Within r2SCAN, intermetallic LuZn₅ (P6/mmm) is found to have a density of 8.64 g/cm³, an energy above competing phases of 7 meV/atom, a cohesive energy of 2.24 eV/atom and a states at Fermi level of 0.28 per eV per atom. Within PBE, Li2ZrS3 (C2/m) is found to have a density of 3.07 g/cm³, an energy above competing phases of 23 meV/atom and a cohesive energy of 4.60 eV/atom. Within r2SCAN, YbTa2O6 (P-31m) is found to have a density of 8.89 g/cm³, an energy above competing phases of 55 meV/atom and a cohesive energy of 7.12 eV/atom. Within PBE, Na2Ba2Te3 (R-3m) is found to have a density of 4.26 g/cm³, an energy above competing phases of 4 meV/atom and a cohesive energy of 3.32 eV/atom. NaMn₃O₆ (sodium manganese oxide) (P1) was studied in r2SCAN, where its density equals 4.20 g/cm³ and its cohesive energy equals 4.80 eV/atom. Within r2SCAN+rVV10, Lu₂KPS₂ (R3̄m) is found to have a density of 5.73 g/cm³, an energy above competing phases of 39 meV/atom and a cohesive energy of 5.30 eV/atom. Within r2SCAN, Pd₅CdSe (palladium cadmium selenide) (P4/mmm) is found to have a density of 10.47 g/cm³, an energy above competing phases of -31 meV/atom, a cohesive energy of 3.76 eV/atom and a states at Fermi level of 0.34 per eV per atom. Within r2SCAN, Rb₂LiYP₂ (rubidium lithium yttrium phosphide) (P4̄m2) is found to have a density of 3.17 g/cm³, an energy above competing phases of -3 meV/atom and a cohesive energy of 3.27 eV/atom.